Calculated properties

| Crystal | Case | Method | Remark | Result |
|---|---|---|---|---|
| bare (111) face of copper | reaction [C5H7O2]* + Ru(tmm)(CO)3 → [C5H7O2]Ru(tmm)(CO)2* + CO (Ru(tmm)(CO)3 = tricarbonyl(trimethylenemethane)ruthenium) at a full inhibitor layer of acetylacetone (enol) (bound by Hacac → C5H7O2* + ½ H2; 2.7 per nm²), in-plane cell area 1.48 nm², pressure of the gas 10 Pa | transition-state theory on r2SCAN+rVV10 | not checked against measurements; from a constrained structure, not a true saddle; the final products' energy is unknown; with estimated vibrations | log10 of the net rate per site in s⁻¹, ignoring competing reactions (150 °C) -21.5; log10 of the net rate per site in s⁻¹, ignoring competing reactions (250 °C) -17.5; log10 of the net rate per site in s⁻¹, ignoring competing reactions (350 °C) -14.6 |
| cyclic fragment cyclo[CH$_{2}$CH$_{2}$CH$_{2}$CH$_{2}$CH$_{2}$CH$_{2}$CHCH] on the Si-terminated PtSi(011) slab (cell axes b < a < c) | - | rev-vdW-DF2 | this method missed its lab check | adsorption energy (negative if bound) -1.88 eV; formation energy (against CH4(g) and H2(g)) 4.98 eV |
| antipolar Pbca Hf$_{0.5}$Zr$_{0.5}$O$_{2}$ co-doped with 12.5% Al on the cation sublattice and 6.25% F on the anion sublattice | zero external stress, random alloy modelled by one Hf$_{14}$Zr$_{14}$Al$_{4}$O$_{60}$F$_{4}$ SQS | HSE06 on r2SCAN+rVV10 geometries | not checked against measurements; a more distorted form of the stress-free polar phase is lower | energy relative to the polar Pca21 phase 21.1 meV per formula unit |
| Ga_Te defect in a free-standing 2H-MoTe$_{2}$ monolayer | - | HSE06 | not checked against measurements | formation energy when neutral (from solid Ga and solid Te) 2.07 eV |
| short-circuited LaNiO$_{3}$(001)/ZrO$_{2}$(001)/LaNiO$_{3}$(001) capacitor with a polar Pca2_1 film and NiO$_{2}$-terminated electrodes | 8 cation planes thick, cubic perovskite LaNiO3 strained to fit the film, abrupt single-domain model, polarization counted from cubic fluorite | LDA on r2SCAN+rVV10 geometries | the same calculation in HSE06 missed its lab check; the electrode is strained by up to 5.7%; an electrode reconstructed; carriers spilled into the film in r2SCAN+rVV10, so barriers and fields reflect a pinned band edge, not the interface | electron barrier (interface that the polarization points away from) 3.77 eV; electron barrier (interface that the polarization points toward) 3.57 eV; hole barrier (interface that the polarization points away from) 0.04 eV; hole barrier (interface that the polarization points toward) 0.25 eV |
| gaseous InF3(NH3) | - | PBE0-D3(BJ) | - | In-F distance (centre to ligand) 1.947 Å; In-N distance (centre to ligand) 2.264 Å; intrinsic atomic orbital charge on the central In 1.62 e; Bader charge on the central In 2.05 e |
| amorphous indium gallium zinc oxide with an atomic ratio of In:Ga:Zn = 1:4:1 | O atom (neighbours Ga at 1.84 Å (which has 5 O), Zn at 1.99 Å (4 O), In at 2.20 Å (6 O), In at 2.52 Å (6 O); 3.57 Å from the defect) at interstitial H (charge -1; as H on metal; nearest metals Ga at 1.6 Å, Ga at 2.2 Å, Ga at 3.2 Å, Ga at 3.3 Å and In at 3.4 Å) | r2SCAN ΔSCF | not checked against measurements; a learned potential made the glass; usually not the lowest form at this charge; includes a lasting rearrangement of the glass; without the cell's charged background, about 0.2 eV higher per unit of positive charge | core-level O 1s binding-energy shift (relative to its element's mean in the defect-free film) -0.51 eV |
| the gas-phase addition MoO2Cl2 + NH3 → Mo(NH2O)(OH)Cl2 | - | PBE0-D3(BJ)//ωB97X-D3(BJ) | not checked against measurements; spin-contaminated; part of the path wasn't followed, so the barrier may be higher | transition-state enthalpy at 298 K (relative to the separated reactants, singlet path, step 2 of 2) 295.8 kJ/mol |